Calculated properties

| compound | space group | method | result |
|---|---|---|---|
| Ag2GaBO4 | R-3m | DFT-r2SCAN | calculated minimum direct band gap 1.99 eV |
| V$_3$Mg$_2$S$_5$ | C2/c, no. 15 | DFT-r2SCAN | formation enthalpy -1.42 eV per atom |